First-principles data

compound & system & functional & remark & result \\
\hline
gaseous RuF3(NH2)⁺ & doublet, cation of: amidotrifluororuthenium & ωB97X-D3(BJ) & - & shortest center-to-ligand Ru-F distance 1.773 angstrom; longest centre–ligand distance r$_{max}$(Ru–F) 1.805 angstrom; Ru–N interatomic distance 1.762 angstrom; narrowest F–Ru–F angle 101 °; maximum bond angle θ(F-Ru-F) 135 °; minimum bond angle θ(F–Ru–N) 89 ° \\
gaseous RuF2(CO)4⁻ & doublet, in loosely held pieces, anion of: tetracarbonyldifluororuthenium & ωB97X-D3(BJ) & - & shortest ruthenium–fluorine distance 2.016 angstrom; shortest ruthenium–carbon distance 1.859 angstrom \\
gaseous RuF2(OH)⁻ & quintet, anion of: difluoro(hydroxo)ruthenium & ωB97X-D3(BJ) & a ground state's spin is unsure & shortest center-to-ligand Ru-F distance 1.986 angstrom; longest centre–ligand distance r$_{max}$(Ru–F) 2.055 angstrom; Ru–O interatomic distance 1.995 angstrom; angle subtended at Ru by two F atoms 111 °; minimum bond angle θ(F–Ru–O) 101 °; θ$_{max}$(F–Ru–O) 147 ° \\